First-principles data

- amorphous SiO2 with 1.4 free OH per nm², one impact of a neutral 25 eV Ne atom, incident along the normal, on a line that passes 0.34 Å from O 0.6 Å below the top and 1.46 Å from Si 1.2 Å below the top, slab at 0 K, depths below the host's highest atom, negative above it: r2SCAN molecular dynamics (remark: the total energy wasn't well conserved; one trajectory, not a mean; a learned potential made the glass) projectile kinetic energy at 0.8 fs 24.99 eV, projectile kinetic energy at 5.1 fs 24.64 eV, projectile kinetic energy at 9.4 fs 20.48 eV, projectile kinetic energy at 13.6 fs 6.64 eV, projectile kinetic energy at 16.9 fs 2.61 eV, projectile kinetic energy at 29.6 fs 2.73 eV
- free monolayer of h-BN, one impact of a neutral 5 eV Cl atom, incident along the normal, on a line that passes 0.71 Å from B at the top and 0.73 Å from N at the top, slab at 0 K, depths below the host's highest atom, negative above it: r2SCAN molecular dynamics (remark: one trajectory, not a mean) projectile kinetic energy at 165.9 fs 0.21 eV
- GaN(0001) carrying 3 Cl per 4 outermost Ga, one impact of a neutral 25 eV Xe atom, incident along the normal, on a line that passes 1.42 Å from Cl 1.8 Å above the top and 0.16 Å from Ga 0.1 Å below the top, slab at 0 K, depths below the host's highest atom, negative above it: r2SCAN molecular dynamics (remark: one trajectory, not a mean) projectile kinetic energy at 1.3 fs 25.04 eV, projectile kinetic energy at 11.6 fs 24.98 eV, projectile kinetic energy at 22.3 fs 24.45 eV, projectile kinetic energy at 33.1 fs 22.12 eV, projectile kinetic energy at 46.7 fs 16.09 eV, projectile kinetic energy at 62.3 fs 11.87 eV
- bare Mo(110) slab, one impact of a neutral 25 eV Ne atom, incident along the normal, on a line that passes 0.87 Å from Mo at the top and 0.84 Å from Mo 2.1 Å below the top, slab at 0 K, depths below the host's highest atom, negative above it: r2SCAN molecular dynamics (remark: one trajectory, not a mean) projectile kinetic energy at 33.5 fs 9.78 eV, projectile kinetic energy at 45.8 fs 13.67 eV, projectile kinetic energy at 51.4 fs 14.08 eV, projectile kinetic energy at 57 fs 14.21 eV, projectile kinetic energy at 68.1 fs 14.19 eV
- Si(111) with one CH3 on each top-layer Si atom, one impact of a neutral 50 eV Ar atom, incident along the normal, on a line that passes 1.03 Å from H 2.3 Å above the top and 1.30 Å from H 2.3 Å above the top, slab at 0 K, depths below the host's highest atom, negative above it: r2SCAN molecular dynamics (remark: one trajectory, not a mean) projectile kinetic energy at 327.4 fs 0.66 eV